Computed values

With SCAN+rVV10, we obtain for Cs2LiRuC6N6 (Fm-3m) an average DOS within approximately ±0.4 eV of the Fermi level of 0.257 states/eV per atom, a spin polarization near the Fermi level of -86.82 % and a largest single-site spin moment (m_max) of 0.688 μB. With r2SCAN, we obtain for GaInMo₂O₈ (Imm2, No. 44) (strained +4.5% in shear between [001] and [010]) an average DOS within approximately ±0.4 eV of the Fermi level of 0.235 states/eV per atom, a spin polarization near the Fermi level of 79.17 %, a largest single-site spin moment (m_max) of 1.227 μB, a strain energy E_s of 7.670 meV/atom and a shearing stress (τ) of 4.826 GPa.